crystal & symmetry & case & method & remark & E_surf [J/m²] \\
\hline
Cu4Mg2Ca & I4/mmm, No. 139 & (100) facet, 13.1 Å thick film & HSE06 & doubtful: it includes the strain energy of another functional's geometry & 1.11 \\
Zn5SSe2Te2 & I-4m2, No. 119 & (100) facet, 4.1 Å thick film & PET-OMAD-S (machine-learned potential) & - & 0.30 \\
orthorhombic InAgSe2 & - & (100) facet, 14.6 Å thick film & rev-vdW-DF2 & doubtful: it includes the strain energy of another functional's geometry & 0.37 \\
RhMg2Sr & Cmcm, No. 63 & (001) facet, 12.0 Å thick film & PET-OMAD-S (machine-learned potential) & - & 0.77 \\
Fe2Pd6Au & Fmmm & (001) surface, 11.7 Å film & HSE06 & doubtful: it includes the strain energy of another functional's geometry & 1.61 \\
Hf2Y2N3 & C2/m, No. 12 & (001) facet, 5.5 Å thick film & r2SCAN & - & 1.87 \\
GaAgLa6 & I4/mmm, No. 139 & (100) facet, 5.3 Å thick film & PBEsol & - & 0.81 \\
HfSbTe & Immm, No. 71 & (100) facet, 7.7 Å thick film & AM05 & doubtful: it includes the strain energy of another functional's geometry & 1.20 \\
Cu2CaS2 & P-3m1, No. 164 & (11-20) facet, 11.5 Å thick film & PBEsol & - & 0.68 \\
BiScO3 & P21/c, No. 14 & (001) facet, 15.0 Å thick film & r²SCAN+rVV10 & - & 0.69 \\
GaHg2CsTe4 & I222, No. 23 & (001) facet, 14.1 Å thick film & HSE06 & - & 0.08 \\
InCuNi2 & I-4m2, No. 119 & (100) facet, 9.3 Å thick film & HSE06 & doubtful: it includes the strain energy of another functional's geometry & 1.55 \\
SnY5Se4 & I4/m, No. 87 & (100) facet, 18.3 Å thick film & HISS & doubtful: it includes the strain energy of another functional's geometry & 0.76 \\
Tl3AgTe2 & P21/c, No. 14 & (100) facet, 9.9 Å thick film & TM & doubtful: it includes the strain energy of another functional's geometry & 0.32 \\
RhNiCu2 & C2/m & (010) surface, 7.7 Å film & r2SCAN & doubtful & 2.11 \\
TiCoScSi2 & C2/m, No. 12 & (010) facet, 3.9 Å thick film & HSE06 & doubtful: it includes the strain energy of another functional's geometry & 2.27 \\